Computed values

Calculations on a surface Ga atom (bonded to 3 N, and to C of the adsorbate; 1.7 Å below the adsorbate-free surface's top heavy atom) beside reacted CO (turned into CH2NO (with NH2 from the slab, on Ga)) on GaN(10-10), with one NH2 on each top Ga and one H on each top N (coverage 1.01 per nm²) with r2SCAN ΔSCF on r2SCAN+rVV10 geometries (remark: its lab check passed, but had no case like this; its calibration, in a metal, may not carry over; other products may be lower) yield a core-level Ga 2p3/2 binding energy (from the vacuum level of the adsorbate-free surface, calibrated to one measured line) of 1121.12 eV.